{"formula": "4H-SiC", "sg": "P63mc", "case": "Cl on C's site, 4H polytype, hexagonal (h) C site, charge -1", "xc": "PBEsol", "remark": "from a small supercell, whose images affect the defect strongly", "nearest-neighbor Cl–Si distance (2 Si atoms) [Å]": 2.20, "Cl–Si stretching force constant for the 2 nearest Si neighbors [eV/Å²]": 4.3, "separation between chlorine and its 3rd closest neighbouring silicon atom [Å]": 2.54, "k_stretch(Cl–Si) for the 3rd nearest Si [eV/Å²]": 0.9, "Cl–Si distance (4th nearest Si atom) [Å]": 2.62, "spring constant along the line from chlorine to the 4th closest silicon atom [eV/Å²]": 1.1}